Simulation summary

According to r2SCAN-D4//PBE0-D3(BJ), the gas-phase reaction YCp2(NEt2) → YCp2 + NEt2 (remark: not checked against measurements) has a bond dissociation enthalpy at 298 K of 325.1 kJ/mol.
According to optB88-vdW//rev-vdW-DF2, the reaction AlFI2* → AlFI* + I* on Al-terminated γ-TiAl(110) (remark: this method puts whole depositions too far uphill) has a reaction energy (each species adsorbed separately) of 0.15 eV.
At the ωB97X-D3(BJ) level, the gas-phase reaction CH3CH2SH + cyclo[OSiH2OSiH2OSiH2] → CH3CH2SSiH2OSiH2OSiH2OH (second reactant: a molecular model of a siloxane ring of three Si; surface modeled: silica) shows a H-S distance (broken bond, in the product) of 2.36 Å, a H-S Mayer bond order (broken bond, in the product) of 0.11, a H-O distance (new bond in the product) of 0.97 Å, a H-O Mayer bond order (new bond in the product) of 0.89, a Si-S distance (new bond in the product) of 2.12 Å and a Si-S Mayer bond order (new bond in the product) of 1.11.
At the TASK on r2SCAN geometries level, ZnO:Br (P63mc, [Br] = 1.2×10²¹ cm⁻³, 2.78% of O sites) (non-SOC calculation, ordered array of neutral impurities, host at its undoped r2SCAN lattice constants) (remark: the same calculation in HSE06 missed its lab check) shows an optical effective mass along c (undoped host with as many electrons in rigid bands) of 0.447 m_e and an optical effective mass perpendicular to c (undoped host with as many electrons in rigid bands) of 0.467 m_e.
According to transition-state theory on rev-vdW-DF2//r2SCAN+rVV10, the reaction Si(nBu)(OH)3 → C4H11O3Si* + H* (by C-H scission; Si(nBu)(OH)3 = butyltrihydroxysilane) on W (110), bare (10 Pa gas pressure, 1.13 nm² cell) (remark: this method missed its lab check on sticking probabilities; assumes that the H is carried off; crowded by its periodic images; the adsorbed molecule has a nearly broken bond; with estimated vibrations) has a log10 of the net rate per site in s⁻¹, ignoring competing reactions (150 °C) of 4.0, a log10 of the net rate per site in s⁻¹, ignoring competing reactions (250 °C) of 4.3, a log10 of the net rate per site in s⁻¹, ignoring competing reactions (350 °C) of 4.2 and a log10 of the net rate per site in s⁻¹, ignoring competing reactions (450 °C) of 3.8.
At the scalar-relativistic PBE0 level, a pair of neutral Br and Y atoms in vacuum (lowest-lying state found, measured from the free-atom dissociation limit) (remark: not checked against measurements) shows an interaction energy (0.7 Å apart) of 668.1 eV, an interaction energy (0.8 Å apart) of 415.4 eV, an interaction energy (0.9 Å apart) of 271.1 eV, an interaction energy (1 Å apart) of 181.0 eV, an interaction energy (1.1 Å apart) of 121.8 eV and an interaction energy (1.2 Å apart) of 82.62 eV.
According to PBEsol on rescaled r2SCAN geometries, interstitial C in Ni3Si (Pm-3m) (under 1 bar each of CH4 and H2, if no compound forms) (remark: not checked against measurements) has a log10 of the solubility in C atoms per host atom (100 °C) of -26.8, a log10 of the solubility in C atoms per host atom (400 °C) of -12.9 and a log10 of the solubility in C atoms per host atom (800 °C) of -6.3.
At the RPBE//r2SCAN+rVV10 level, the etch step *RuO2 + *F → RuO2F(g) (the Ru is an adatom, and takes F from the terrace) on Ru(0001) with 4.0 F/nm² on the terrace (surface unit cell of 1.01 nm²) (remark: not checked against measurements; a structure isn't fully relaxed) shows a reaction energy (to the adsorbed products, before desorption) of 0.60 eV.
At the LAK on r2SCAN geometries level, an O atom (bonded to 2 Ga and 1 Zn at 1.87 to 1.93 Å) in low-density a-InGaZnO4 model with ρ = 5.53 g·cm⁻³ (defect-free quenched configuration #7) (remark: such values missed their lab check; a learned potential made the glass) shows a quadrupole coupling C_Q of ¹⁷O of 4.44 MHz.
At the HSE level, Sr-doped monoclinic Hf0.5Zr0.5O2 (P21/c) with Sr on 9.38% of cation sites and charge-compensating vacancies on 4.69% of O sites (cell and ions relaxed to zero stress, single Zr15Hf14Sr3O61 SQS cell) (remark: not checked against measurements) shows a shortest edge of the pseudocubic cell of 5.178 Å, a middle edge of the pseudocubic cell of 5.208 Å and a longest edge of the pseudocubic cell of 5.333 Å.
At the ωB97X-D3(BJ) level, the bimolecular gas-phase exchange MoOF4 + Al(CH3)2Cl → MoOClF3 + Al(CH3)2F shows a Mo-F distance (reacting bond in the first reactant) of 1.84 Å, a Mo-F Mayer bond order (reacting bond in the first reactant) of 0.90, a Hirshfeld charge on the Mo in the first reactant of 1.13 e, a Al-Cl distance (reacting bond in the second reactant) of 2.11 Å, a Al-Cl Mayer bond order (reacting bond in the second reactant) of 1.14 and a Hirshfeld charge on the Al in the second reactant of 0.58 e.
According to optB88-vdW//rev-vdW-DF2, the reaction cyclo[CH(SiH2)CHCHCHCH]* → cyclo[CH(SiH)CHCHCHCH]* + H* on Si-terminated NiSi2(111) (remark: not checked against measurements) has a reaction energy (each species adsorbed separately) of 0.12 eV.